DFT results

Task: estimate the transition-state theory on r2SCAN+rVV10 (no better than guessing on published processes) result for the initial uptake of HfCl4 after the inhibitor 3-hexyne (100 Pa; a layer with a one-molecule gap in each cell wherever it stays) on clean Mo(110) vs. amorphous SiO2 with 4.1 OH/nm² (precursor at 10 Pa) (remark: this method missed its lab check on sticking probabilities; first steps on ideal surfaces, not a film's selectivity; one patch of a glass that a learned potential made; the slab has a lower form; this approach missed its lab check on selectivity; uptake on Mo(110) is rough).
Answer: log10 of the ratio of the uptake rate on Mo(110) to that on SiO2 at 150 °C -1.3, log10 of the ratio of the uptake rate on Mo(110) to that on SiO2 at 250 °C -1.8 and log10 of the ratio of the uptake rate on Mo(110) to that on SiO2 at 350 °C -2.0